Q: What does PBEsol give for a sheet of BiSbTe3 (biaxial in-plane strain ε = +3%)?
A: The E_strain is 12.51 meV per atom and the mean in-plane 2D stress (positive = tensile) is 1.986 N/m.

Q: What does PET-OMat-S (machine-learned potential) give for Ni3AgCu2Sn2 in Cmmm (+1.6% biaxial strain in the (100) plane, other dimensions held)?
A: The E_strain is 6.037 meV per atom and the direction-averaged in-plane stress σ_ip (positive for tension) is 4.006 GPa.

Task: estimate the PBEsol result for trigonal MgZn4CdO6 in P3m1, No. 156 ((0001) in-plane biaxial strain of +0.8%) (remark: doubtful: it includes the strain energy of another functional's geometry).
Answer: E_strain 3.838 meV per atom

Task: estimate the rigid-ion Morse (force field) result for tetragonal ordered Mg0.75Zn0.25O in P4/mmm, No. 123 ([001] axis strained by -3.6%, remaining dimensions unchanged).
Answer: E_strain 13.71 meV per atom and σ_uniaxial (tensile > 0) -14.09 GPa

Q: What does PBEsol give for orthorhombic MgCdSn2O6 in Pmn21, No. 31 ((001) in-plane biaxial strain of -1.5%)?
A: The E_strain is 5.354 meV per atom and the direction-averaged in-plane stress σ_ip (positive for tension) is -4.792 GPa.

Q: What does PET-OMAD-S (machine-learned potential) give for a sheet of As4Se3S3 (-1% uniaxial strain along a shortest lattice vector) (remark: doubtful: it relaxed to a cell whose proportions differ from the given one's by over 8%)?
A: The E_strain is 0.157 meV per atom and the σ_2D (uniaxial, tensile positive) is -0.103 N/m.

Q: What does rigid-ion Morse (force field) give for alpha-Cr2O3 ([0001] axis strained by -2.25%, remaining dimensions unchanged)?
A: The E_strain is 5.575 meV per atom and the σ_uniaxial (tensile > 0) is -8.156 GPa.

Q: What does PET-OMAD-S (machine-learned potential) give for tetragonal Ag2ZnSnS4 in I-42m, No. 121 (+2.4% biaxial (100) strain at constant perpendicular cell length)?
A: The E_strain is 10.34 meV per atom and the direction-averaged in-plane stress σ_ip (positive for tension) is 2.929 GPa.